Computed values

compound, symmetry, system, method, remark, result
La4B2N5, C2/m, -, PBEsol, -, lattice constant a 12.53 Å; lattice constant b 3.640 Å; lattice constant c 9.090 Å
orthorhombic TiW₂Al₉, Fmmm, -, r²SCAN, -, formation energy -0.27 eV/atom
MnCo2Ga4, P4/mmm, "neutral Mn vacancy, 28-atom cell", r2SCAN+rVV10, "doubtful: the run may have ended in a false, metastable or unconverged electronic or spin state", spin polarisation near the Fermi level -0.50 %; net spin moment of the cell 2.049 μB
WO3, P4/nmm, "Re substituting for W, 1 in 8", PBEsol, doubtful: two programs disagree under PBEsol, substitution energy 2.37 eV
tetragonal Sc₃Ru₂Ir, P4/mmm, "(110)-oriented surface, film thickness 6.7 Å", PBEsol, -, work function 4.34 eV
tetragonal Ta₆VRu, I4/mmm, "Sn at the vanadium position, substitution level 1/4", r²SCAN, -, density of states within about 0.4 eV of the Fermi level 0.844 states/eV per atom
rhombohedral MgMnC₂O₆, R-3, -, LDA, -, computed widest gap near the Fermi level 2.070 eV; computed gap between filled and empty levels 2.070 eV
ScAlInTe4, Imma, -, PBEsol, -, formation energy -0.57 eV/atom